DFT results

Within PBE0-D3(BJ)//ωB97X-D3(BJ), bond scission in a free Sn(NCO)4 molecule to form Sn(NCO)3 and NCO (remark: not checked against measurements) is found to have a bond strength (BDE, 0 K) of 3.47 eV. Within ωB97M-V//ωB97X-D3(BJ), the gas-phase dissociation Ti(NMe2)(OH)3 → Ti(NMe2)(OH)2 + OH (remark: not checked against measurements) is found to have a bond strength (BDE, 0 K) of 4.44 eV. Within PBE0-D3(BJ)//ωB97X-D3(BJ), the gas-phase dissociation BCl2(dmae) → BCl2 + dmae (dmae: 2-dimethylaminoethoxo) (remark: not checked against measurements) is found to have a bond strength (BDE, 0 K) of 6.05 eV. Within B2GP-PLYP-D3(BJ)//ωB97X-D3(BJ), the gas-phase dissociation Nb(NtBu)Br → Nb(NtBu) + Br (remark: not checked against measurements) is found to have a bond strength (BDE, 0 K) of 4.23 eV. bond scission in a free Sb(SH)3 molecule to form Sb(SH)2 and SH was studied in PBE0-D3(BJ)//ωB97X-D3(BJ) (remark: not checked against measurements), where its bond strength (BDE, 0 K) equals 2.55 eV. the gas-phase dissociation InCl(OMe) → In(OMe) + Cl was studied in PBE0-D3(BJ)//ωB97X-D3(BJ) (remark: not checked against measurements), where its bond strength (BDE, 0 K) equals 2.08 eV. Within ωB97M-V//ωB97X-D3(BJ), the gas-phase dissociation SiFBr → SiF + Br (remark: not checked against measurements) is found to have a bond strength (BDE, 0 K) of 3.93 eV. Within B2GP-PLYP-D3(BJ)//ωB97X-D3(BJ), bond scission in a free Al(SH)3 molecule to form Al(SH)2 and SH (remark: not checked against measurements) is found to have a bond strength (BDE, 0 K) of 3.90 eV.